{"formula": "IrBr3", "sg": "C2/m", "case": "2D sheet, 2-layer", "xc": "r²SCAN+D3(BJ)", "ionization energy [eV]": 6.0}